BCl3 adsorbed on hydroxylated α-Al2O3(0001), with 5.1 terminal OH and 5.1 bridging OH per nm², coverage 0.73 per nm², reacted: split into BCl2 (on O) and Cl (on Al), 1 B-Cl bond opened
functional: r2SCAN+rVV10
remark: not checked against measurements; other products may be lower
E_ads for reactive adsorption from the gas phase (negative if exothermic): -2.27 eV

silicon precursor trisilylamine on pristine Cu(100), coverage 0.99 per nm², reacted: split into Si3NH8 (on Cu) and H (on Cu), 1 Si-H bond opened
functional: r2SCAN+rVV10
remark: this method missed its lab check; other products may be lower
E_ads for reactive adsorption from the gas phase (negative if exothermic): -1.93 eV

WCl5 adsorbed on fluorinated wurtzite ZnO(10-10), with 11.9 F per nm², coverage 0.75 per nm², reacted: split into WOCl4 (with O from the surface, on Zn) and Cl (on Zn), 1 W-Cl bond opened
functional: ωB97M-V//r2SCAN+rVV10
remark: not checked against measurements; the surface is metastable, as it has a lower form; other products may be lower
E_ads for reactive adsorption from the gas phase (negative if exothermic): -2.53 eV

SiH2I2 adsorbed on silicon (100)-(2×1) with one NH2 and one H on every dimer, the NH2 groups lined up on the same side of the row, coverage 0.85 per nm², reacted: split into SiH2I (on N) and I (unbound), 1 I-Si bond opened
functional: ωB97M-V//r2SCAN+rVV10
remark: not checked against measurements; other products may be lower
E_ads for reactive adsorption from the gas phase (negative if exothermic): -0.85 eV

GaMe3 adsorbed on Ge(100)-(2×1), with one SH and one H on each dimer, and every SH on the same side of the row, coverage 0.78 per nm², reacted: split into GaC2H7S (with SH from the surface, unbound) and CH3 (on Ge), 1 Ga-C bond opened
functional: ωB97M-V//r2SCAN+rVV10
remark: not checked against measurements; other products may be lower
E_ads for reactive adsorption from the gas phase (negative if exothermic): -0.97 eV

hexafluorobutadiene adsorbed on Si0.5Ge0.5(100), with OH on each dimer's Si and H on its Ge, on alternate sides of the row, coverage 0.82 per nm², reacted: 1 of its C on 1 Ge, 1 of its C on 1 Si, inserted into a surface bond, and in the surface 1 Ge-Si bond opened
functional: RPBE-D3//r2SCAN+rVV10
remark: not checked against measurements; one random arrangement of the alloy; other products may be lower
E_ads for reactive adsorption from the gas phase (negative if exothermic): -0.82 eV

SiHCl3 on the fluorinated (111) surface of bixbyite Y2O3 carrying 3.1 bridging F atoms per nm², coverage 0.52 per nm², reacted: split into SiHCl2 (on O and Y) and Cl (on Y), 1 Si-Cl bond opened
functional: rev-vdW-DF2//r2SCAN+rVV10
remark: not checked against measurements; other products may be lower
E_ads for reactive adsorption from the gas phase (negative if exothermic): -2.82 eV

AsH3 adsorbed on fluorinated bixbyite In2O3(111), with 3.4 bridging F per nm², coverage 0.56 per nm², reacted: split into AsH2 (on O) and H (on O), 1 As-H bond opened
functional: r2SCAN+rVV10
remark: not checked against measurements; electrons probably enter the slab's conduction band, so it's sensitive to the cell and method; other products may be lower
E_ads for reactive adsorption from the gas phase (negative if exothermic): -0.57 eV

acetylacetone (enol) adsorbed on bare anatase TiO2(001), coverage 0.78 per nm², reacted: split into C5H7O2 (on O and Ti) and H (on O), 1 O-H bond opened
functional: HSE06-D3//r2SCAN+rVV10
remark: the real surface's reconstruction is left out; the surface is metastable, as it has a lower form; other products may be lower
E_ads for reactive adsorption from the gas phase (negative if exothermic): -3.49 eV

CF2 on H-covered Co(0001) (θ_H = 1 ML, fcc hollows), coverage 1.19 per nm², reacted: CHF2 (with H from the surface, on Co)
functional: rev-vdW-DF2
remark: not checked against measurements; other products may be lower
E_ads for reactive adsorption from the gas phase (negative if exothermic): -1.60 eV

atomic N adsorbed on β-Si3N4(0001) with 6.0 Si-H and 6.0 NH per nm², coverage 0.67 per nm², reacted: NH (with H from the surface, on Si)
functional: rev-vdW-DF2//r2SCAN+rVV10
remark: not checked against measurements; other products may be lower
E_ads for reactive adsorption from the gas phase (negative if exothermic): -4.12 eV

WCl5 on W(110) precovered with 0.5 ML O in threefold hollow sites, (2×1) cell, coverage 0.88 per nm², reacted: split into WCl4 (on O and W) and Cl (on W), 1 W-Cl bond opened
functional: vdW-DF2
remark: not checked against measurements; other products may be lower
E_ads for reactive adsorption from the gas phase (negative if exothermic): -1.83 eV

HBr on GaAs(110) with OH on all top Ga sites and H on all top As sites, one per site, coverage 0.74 per nm², reacted: split into Br (on Ga) and H (on O), 1 Br-H bond opened
functional: RPBE-D3//r2SCAN+rVV10
remark: not checked against measurements; the surface is metastable, as it has a lower form; other products may be lower
E_ads for reactive adsorption from the gas phase (negative if exothermic): -1.28 eV

MoO2Cl2 adsorbed on TiN(111), with a full layer of F in the places of the next N, coverage 1.08 per nm², reacted: split into MoOFCl2 (with F from the surface, unbound) and O (on Ti), 1 Mo-O bond opened
functional: r2SCAN+rVV10
remark: not checked against measurements; an idealized termination; other products may be lower
E_ads for reactive adsorption from the gas phase (negative if exothermic): -1.25 eV

HCOOH adsorbed on aminated monoclinic HfO2(001), with 3.8 bridging NH2 and 3.8 bridging OH per nm², coverage 0.95 per nm², reacted: split into CHO2 (on Hf) and H (on N), 1 O-H bond opened
functional: RPBE-D3//r2SCAN+rVV10
remark: not checked against measurements; the surface is metastable, as it has a lower form; other products may be lower
E_ads for reactive adsorption from the gas phase (negative if exothermic): -1.28 eV

CF2 on (2×2)-reconstructed InP(100) with one H per surface P dimer, coverage 0.72 per nm², reacted: its C on 2 P, inserted into a surface bond, and in the surface 1 P-P bond opened
functional: rev-vdW-DF2//r2SCAN+rVV10
remark: not checked against measurements; other products may be lower
E_ads for reactive adsorption from the gas phase (negative if exothermic): -2.13 eV

acetylacetone (enol) adsorbed on hydroxylated tetragonal SrTiO3(001), SrO-ended, with 3.3 OH that bridge two Sr and 3.3 lattice OH per nm², coverage 0.83 per nm², reacted: split into C5H7O2 (on Sr) and H (on O), 1 O-H bond opened
functional: RPBE-D3//r2SCAN+rVV10
remark: not checked against measurements; the real surface's reconstruction is left out; the surface is metastable, as it has a lower form; other products may be lower
E_ads for reactive adsorption from the gas phase (negative if exothermic): -1.76 eV

CF2 on clean 4H-SiC(11-20), coverage 0.93 per nm², reacted: split into CF (on C and Si) and F (on Si), 1 C-F bond opened
functional: r2SCAN+rVV10
remark: this method missed its lab check; other products may be lower
E_ads for reactive adsorption from the gas phase (negative if exothermic): -4.59 eV

SiI4 adsorbed at the bare (100) face of cubic TaN, distorted, coverage 0.65 per nm², reacted: split into SiI2 (on Ta) and 2 × I (on Ta), 2 I-Si bonds opened
functional: r2SCAN+rVV10
remark: this method missed its lab check; the thin slab distorts; the surface is metastable, as it has a lower form; other products may be lower
E_ads for reactive adsorption from the gas phase (negative if exothermic): -5.56 eV

CO2 adsorbed on GaN(0001) with NH2 on 3/4 of the top Ga atoms and NH3 on the remaining 1/4, coverage 0.95 per nm², reacted: CH2NO2 (with NH2 from the surface, on Ga)
functional: r2SCAN+rVV10
remark: not checked against measurements; the slab has an unscreened polarization field; other products may be lower
E_ads for reactive adsorption from the gas phase (negative if exothermic): -0.78 eV

SiH2Cl2/r-GeO2(110) (clean), coverage 0.93 per nm², reacted: split into SiHCl2 (on O) and H (on O), 1 Si-H bond opened
functional: RPBE-D3//r2SCAN+rVV10
remark: not checked against measurements; electrons probably enter the slab's conduction band, so it's sensitive to the cell and method; depends on the slab's thickness; other products may be lower
E_ads for reactive adsorption from the gas phase (negative if exothermic): -1.38 eV

atomic N adsorbed on α-quartz SiO2(10-10) with 7.6 vicinal silanols per nm², coverage 0.76 per nm², reacted: NH (with H from the surface, on O)
functional: ωB97M-V//r2SCAN+rVV10
remark: the same calculation in r2SCAN+rVV10 missed its lab check; other products may be lower
E_ads for reactive adsorption from the gas phase (negative if exothermic): -1.45 eV